Computed values

| formula | symmetry | method | result |
|---|---|---|---|
| Mo3Te4 | R-3 | r2SCAN meta-GGA | rms vibrational amplitude of molybdenum along a single axis at T = 298 K 0.091 Å; rms vibrational amplitude of tellurium along a single axis at T = 298 K 0.107 Å |
| Sr3CaCoO6 | R-3c | r2SCAN+U | rms vibrational amplitude of strontium along a single axis at T = 298 K 0.074 Å; rms vibrational amplitude of calcium along a single axis at T = 298 K 0.071 Å; rms vibrational amplitude of cobalt along a single axis at T = 298 K 0.057 Å; rms vibrational amplitude of oxygen along a single axis at T = 298 K 0.079 Å |
| TiTa3C4 | Pm-3m | r2SCAN meta-GGA | rms vibrational amplitude of titanium along a single axis at T = 298 K 0.055 Å; rms vibrational amplitude of tantalum along a single axis at T = 298 K 0.050 Å; rms vibrational amplitude of carbon along a single axis at T = 298 K 0.056 Å |
| copper(II) metaborate | #122 | r2SCAN meta-GGA | rms vibrational amplitude of copper along a single axis at T = 298 K 0.064 Å; rms vibrational amplitude of boron along a single axis at T = 298 K 0.058 Å; rms vibrational amplitude of oxygen along a single axis at T = 298 K 0.062 Å |